Simulation summary

| Crystal | Symmetry | Theory | Elastic constant C11 [GPa] | Elastic constant C12 [GPa] | Elastic constant C13 [GPa] | Elastic constant C33 [GPa] | Elastic constant C66 [GPa] |
|---|---|---|---|---|---|---|---|
| tetragonal Sr₂CaAu₄Ga₃ | #115 | r²SCAN | 88.6 | 40.4 | 52.0 | 86.6 | 22.5 |